First-principles data

AuAlS2 (R-3m) by HSE -> V/N 19.4 Å3/atom
La3ScSe6 (R-3) by r2SCAN+rVV10 -> V/N 30.9 Å3/atom